Calculated properties

| compound | space group | system | method | remark | result |
|---|---|---|---|---|---|
| gaseous BCl(O2CH) | - | name: chloro(formato)boron | ωB97M-V//ωB97X-D3(BJ) | not checked against measurements | first adiabatic ionization energy 7.46 eV |
| fluorine-covered α-cristobalite SiO2(101) at 4.9 F atoms/nm² | - | etch step (*O)SiF3 + CF4(g) → *OCF3 + SiF4(g) (CF4 breaking the last Si-O back bond; once the site has reacted with 2 HF), computational cell spanning 1.63 nm² in the surface plane | HSE06-D3(BJ)//r2SCAN+rVV10 | - | E_LUMO − E_vac of the slab (after the step, any gaseous product desorbed) -1.98 eV |
| clean Mo(110) surface | - | full inhibitor layer of chlorotrimethylsilane (bound by SiMe3Cl → SiC3H9* + Cl*), 1.54 nm² periodic slab, molecular surface concentration 2.0 nm⁻² | r2SCAN+rVV10 | its electronic state is in doubt | widest opening diameter with the most weakly bound molecule removed 5.9 angstrom; van der Waals surface coverage 0.82; maximum gap diameter, d_max 2.6 angstrom; average height of each molecule's highest atom above the surface 4.5 angstrom |
| a shorted capacitor of tetragonal (P4mm) BaTiO3 (001) between RuO2-ended SrRuO3(001) electrodes | - | 21 cation planes thick, ending in BaO, cubic perovskite SrRuO3 strained to fit the film, abrupt single-domain model, planes counted from the interface that the polarization points away from | r2SCAN+rVV10 | not checked against measurements | local density of states at the Fermi energy in cation plane 13 9.6e-08 per eV per cation; local density of states at the Fermi energy in cation plane 14 1.7e-05 per eV per cation; local density of states at the Fermi energy in cation plane 15 1.4e-06 per eV per cation; local density of states at the Fermi energy in cation plane 16 0.00024 per eV per cation; local density of states at the Fermi energy in cation plane 17 2e-05 per eV per cation; local density of states at the Fermi energy in cation plane 18 0.0032 per eV per cation |
| 3C-silicon carbide | F-43m | oxygen replacing carbon complexed with a vacancy on the silicon sublattice, 3C polytype, charge 0, spin 1, about C3v symmetry, nucleus: Si with 4 C at 1.83 to 1.91 Å, 1.83 Å from the atom with the most spin, mean of 6 alike | PBEsol on HSE06 geometries | - | local spin population from Voronoi analysis 0.014 electrons |
| aqueous conversion of [Cu(C2H4NO2)2(H2O)] (square pyramidal, doublet, ligand bound by 2 amine N and 2 carboxyl O) to [Cu(C2H4NO2)2] (square planar, doublet, ligand bound by 2 amine N and 2 carboxyl O) | - | balanced by liquid water; ligand, in any protonation state: glycinate | r2SCAN-D4/SMD//B3LYP-D4 with no outer waters | not checked against measurements | standard Gibbs free energy change at 25 °C 1.4 kJ mol⁻¹ |
| Mg,O-codoped wurtzite GaN with 2.08% of the cation sites occupied by Mg and 2.08% of the anion sites by O | - | zero stress, one Ga47MgN47O SQS supercell, coherent switching path through the planar layered-hexagonal structure | r²SCAN | the same calculation in r2SCAN+rVV10 missed its lab check; real films switch at far lower fields | intrinsic coercive field for forward switching, from the steepest slope of the energy path 38.6 MV/cm; Ec (intrinsic, max. path slope, backward) 38.6 MV/cm |
| CH3C(N)N adsorbed on Co(0001) | - | - | RPBE//rev-vdW-DF2 | the same calculation in rev-vdW-DF2 missed its lab check | formation energy referenced to gas-phase CH4, NH3 and H2 3.84 eV |